First-principles data

Formula & Method & Remark & Atomic exchange rate per path, adatom with surface atom, at 25 °C [s⁻¹] & Atomic exchange rate per path, adatom with surface atom, at 100 °C [s⁻¹] & Atomic exchange rate per path, adatom with surface atom, at 250 °C [s⁻¹] & Atomic exchange rate per path, adatom with surface atom, at 400 °C [s⁻¹] \\
\hline
single adatom of W on Ta(110) with one quarter of its top-layer sites taken by Au & transition-state theory on PBEsol with r2SCAN+rVV10's prefactor & not checked against measurements; the added element's arrangement is assumed; the prefactor is assumed, and may be tenfold off & 5.8e-06 & 0.021 & 230 & 41000 \\